Simulation summary

| formula | case | theory | remark | result |
|---|---|---|---|---|
| Ge(100)-(2×1), with one H on each dimer atom | reaction Ge-H* + Ti(OiPr)4 → Ge-Ti(OiPr)3* + iPrOH (ligand exchange on a hydrogen-ended surface), 1.28 nm² cell | r²SCAN+rVV10 | not checked against measurements | ΔE_ads before reaction (negative if bound) -0.78 eV; reaction energy after desorption of the gaseous product, relative to the separated reactants 0.17 eV; energy of reaction from isolated reactants to adsorbed products, before any product desorbs -0.39 eV; energy required to desorb the gaseous product 0.56 eV |
| 2×1 reconstruction of the clean Si(001) surface | reaction H2S(g) → SH* + H* (dissociative adsorption) at neighbouring atoms of two dimers in one row (bare Si and bare Si), slab model with a 2.36 nm² lateral cell | HSE06-D3(BJ)//r²SCAN+rVV10 | not checked against measurements | ΔE_ads before reaction (negative if bound) -1.09 eV |
| (101) surface of α-cristobalite SiO₂ with 4.9 Q³ silanols per nm² | reaction La-O-H* + SiCl4 → La-O-SiCl3* + HCl (next cycle's ligand exchange; following O-H* + LaCp3 → O-La(C5H5)2* + CpH and then O-La(C5H5)2* + H2O → O-La(C5H5)(OH)* + CpH and then O-La(C5H5)(OH)* + H2O → O-La(OH)2* + CpH; the grafted La is bonded to two O and two OH of the surface), simulation box cross-sectional area: 1.63 nm2 | RPBE//r²SCAN+rVV10 | not checked against measurements; the starting surface has a lower form | pre-reaction adsorption energy (negative = energetically favorable) -0.17 eV; ΔE from infinitely separated reactants to infinitely separated products -0.68 eV; E(adsorbed products before desorption) − E(separated reactants) -0.57 eV; ΔE_des (gaseous product) -0.11 eV |
| H-covered 3C-SiC(001)(2×1) | reaction SiHCl(g) + H* → SiH2Cl* (insertion in a surface bond) at a surface Si atom, slab model with a 1.52 nm² lateral cell | rev-vdW-DF2//r²SCAN+rVV10 | not checked against measurements | ΔE_ads before reaction (negative if bound) -0.65 eV; E_rxn (product vs. separated reactants) -1.97 eV |
| (110) surface of diamond covered with hydrogen except at the reaction site | reaction H(g) + F* → HF(g) (abstraction by a radical) at a surface C atom, neighbouring C capped by H, 1.07 nm² simulation cell | ωB97M-V//r²SCAN+rVV10 | not checked against measurements | ΔE_ads before reaction (negative if bound) 0.02 eV; reaction energy after desorption of the gaseous product, relative to the separated reactants -1.02 eV; energy of reaction from isolated reactants to adsorbed products, before any product desorbs -1.07 eV; energy required to desorb the gaseous product 0.05 eV |
| OH-terminated α-Al₂O₃(0001) with a bridging-OH coverage of 15.3 per nm² | reaction Fe(CO)5 → Fe(CO)4* + CO (neutral ligand's displacement), slab model with a 1.37 nm² lateral cell | rev-vdW-DF2//r²SCAN+rVV10 | not checked against measurements | ΔE_ads before reaction (negative if bound) -0.47 eV; reaction energy after desorption of the gaseous product, relative to the separated reactants 0.76 eV; energy of reaction from isolated reactants to adsorbed products, before any product desorbs 0.55 eV; energy required to desorb the gaseous product 0.21 eV |
| clean (110) face of GaSb | reaction NH3(g) → NH2* + H* (dissociative adsorption; NH2 goes to the Ga atom and H to the Sb atom) at two bonded surface atoms (bare Ga and bare Sb), slab model with a 1.58 nm² lateral cell | rev-vdW-DF2//r²SCAN+rVV10 | not checked against measurements | ΔE_ads before reaction (negative if bound) -1.02 eV; E_rxn (product vs. separated reactants) 0.38 eV |
| β-Si₃N₄(0001) slab with 6.0 NH₂ and 6.0 NH surface sites per nm² | reaction N-Si(SiCl3)(NH2)2* + NH3 → N-Si(NH2)3* + SiHCl3 (co-reactant's ligand exchange; following N-H* + Si2Cl6 → N-Si(SiCl3)Cl2* + HCl and then N-Si(SiCl3)Cl2* + NH3 → N-Si(SiCl3)Cl(NH2)* + HCl and then N-Si(SiCl3)Cl(NH2)* + NH3 → N-Si(SiCl3)(NH2)2* + HCl; the grafted Si is bonded to one NH of the surface; SiCl3 = trichlorosilyl), simulation box cross-sectional area: 1.50 nm2 | rev-vdW-DF2//r²SCAN+rVV10 | not checked against measurements | pre-reaction adsorption energy (negative = energetically favorable) -0.40 eV; ΔE from infinitely separated reactants to infinitely separated products -0.22 eV; E(adsorbed products before desorption) − E(separated reactants) -0.82 eV; ΔE_des (gaseous product) 0.60 eV |
| otherwise clean InN(11-20) | reaction H2(g) + CH3* → H* + CH4(g) (exchange with a surface group; the molecule's H atom bonds to the surface group's C atom, and the rest of the molecule stays on the surface) at a surface In atom, a neighbouring N bears H, 1.40 nm² cell | rev-vdW-DF2//r²SCAN+rVV10 | not checked against measurements | ΔE_ads before reaction (negative if bound) -0.08 eV; reaction energy after desorption of the gaseous product, relative to the separated reactants 0.06 eV; energy of reaction from isolated reactants to adsorbed products, before any product desorbs -0.18 eV; energy required to desorb the gaseous product 0.24 eV |